crystal & space group & method & remark & result \\
\hline
monoclinic FeRuIr₄ & P2/m, No. 10 & r²SCAN & - & net magnetic moment μ 0.51 μ_B/atom \\
hexagonal VCo₆Ge₆ & P6/mmm, No. 191 & optB86b-vdW & doubtful: it includes the strain energy of another functional's geometry & E_f -0.21 eV atom⁻¹ \\
monoclinic Sr₃Al₂Sn₄ & C2/m, No. 12 & DFT-LDA & - & average DOS within approximately ±0.2 eV of the Fermi level 0.145 states/eV per atom \\
orthorhombic Hg₅MgSe₅Te & Pmm2, No. 25 & PET-OMAD-S (machine-learned potential) & - & K0 47 GPa \\